Computed values

| Crystal | Space group | System | Theory | Remark | Result |
|---|---|---|---|---|---|
| SrNi2(PO4)2 | #2 | (001) facet, terminated by Sr over 2 O | r2SCAN+U | - | directionally averaged tensile surface stress 0.1 N/m |
| BaLa2PtO5 | #127 | La vacancy | r2SCAN with HSE06 band edges | further charges may be stable | triple acceptor level (-2/-3) above E_v 0.83 eV; triple acceptor level (-2/-3) below E_c 2.84 eV |
| MgZn7O8 | #156 | (10-10) facet, terminated by Zn2O2 over Zn2O2 and MgZnO2, from the bulk band edges | DFT-HSE06 | - | electron affinity (EA) 4.2 eV |
| Ca2BiPtO6 | #14 | (010) facet, terminated by O over O and CaO | DFT-r2SCAN | - | directionally averaged tensile surface stress 0.5 N/m |